DFT results

r2SCAN run on Rh3S8 (R-3), point defect S_{i} (q = 0), simulation box of 33 atoms finished: electronic DOS in a window of about ±0.4 eV centered on the Fermi energy = 0.358 states/eV per atom
TASK run on ordered PbS0.5Se0.5 (100) surface (P4/nmm), 13.0 Å thick finished: electron affinity = 2.58 eV
revTPSS run on GeO2 (Pnma) (remark: doubtful: it includes the strain energy of another functional's geometry) finished: ΔH_f = -1.50 eV atom⁻¹ [measured: GeO2 (phase not stated): formation enthalpy -536.8 kJ/mol (298 K)]
PBEsol run on NiPdGe (P4/nmm), point defect Pt_{Ni}, 1 out of 8 finished: substitution energy = 0.16 eV
HISS run on orthorhombic InLaO3, point defect Y_{La}, 1 out of 8 finished: theoretical largest energy gap near the Fermi level = 5.319 eV, theoretical electronic gap between occupied and empty levels = 5.319 eV
HSE06 run on Cu2SrSe2 (P-3m1), point defect v_{Cu} (q = 0), 45-atom supercell, referenced to the pure elements (remark: doubtful: it includes the strain energy of another functional's geometry) finished: formation energy = 0.91 eV
r2SCAN run on ordered Hf0.25Ti0.75O2 (Immm), point defect N_{O} (site 2 of 3), 1 out of 32 finished: substitution energy = 5.09 eV
PBEsol run on Ga5AgMg4 (101) surface (P4/mmm), 8.9 Å thick finished: electronic DOS in a window of about ±0.2 eV centered on the Fermi energy = 0.452 states/eV per atom
PBEsol run on K2VBr6 (C2/m) finished: cell volume per atom = 29.2 Å^3/atom
BEEF-vdW run on Ni5MnSe8 (I-4m2), point defect Fe_{Ni} (6-fold site), 1 out of 10 (remark: doubtful: the run may have ended in a false, metastable or unconverged electronic or spin state) finished: spin polarization ratio near the Fermi energy = -17.51 %, net spin magnetisation per cell = 4.056 μ_B, maximum site-projected spin moment = 2.917 μ_B
LDA run on NiAs-type AlP (P63/mmc), (11-20) surface, 8.9 Å film finished: electronic DOS in a window of about ±0.4 eV centered on the Fermi energy = 0.222 states/eV per atom
BLYP run on Ni3Fe (P4/nmm), (100) surface, 4.9 Å film finished: electronic DOS in a window of about ±0.2 eV centered on the Fermi energy = 1.717 states/eV per atom, spin polarization ratio near the Fermi energy = -80.31 %, maximum site-projected spin moment = 2.889 μ_B
HSE06 run on BiSnAg (110) surface (I4mm), 11.9 Å thick (remark: doubtful: it includes the strain energy of another functional's geometry) finished: surface energy = 0.35 J/m2
r2SCAN run on Ta2CuO6 (Imm2) finished: maximum site-projected spin moment = 0.665 μ_B
PBEsol run on ZnAgYLa (F-43m), point defect Ni_{Ag}, 1 out of 8 finished: substitution energy = 0.01 eV
PBEsol run on antiferrodistortive TiSrO3, point defect Y_{Sr}, 1 out of 8 finished: substitution energy = -0.49 eV